Compound & Theory & Remark & Result \\
\hline
CCHC(C)O* → CHC* + CCO* on Ru(10-11) & harmonic transition-state theory on r2SCAN+rVV10//rev-vdW-DF2 & the same calculation in rev-vdW-DF2 missed its lab check on barriers & log10 k$_f$(200 °C) in s⁻¹ 5.6; log10 k$_f$(300 °C) in s⁻¹ 7.0; log10 k$_f$(400 °C) in s⁻¹ 8.0; log10 of the backward rate constant in site⁻¹ s⁻¹ at 300 °C and unit coverages 1.8 \\
CCHCHCHO* + O* → CCHCCHO* + OH* step on the (321) surface of Mo & harmonic transition-state theory on rev-vdW-DF2 & this method missed its lab check on barriers & log10 of the forward rate coefficient in s⁻¹ per surface site at 200 °C, for unit coverages of the reactants -3.7; log10 of the forward rate coefficient in s⁻¹ per surface site at 300 °C, for unit coverages of the reactants -0.8; log10 of the forward rate coefficient in s⁻¹ per surface site at 400 °C, for unit coverages of the reactants 1.3; log10 of the backward rate constant in site⁻¹ s⁻¹ at 300 °C and unit coverages 1.7 \\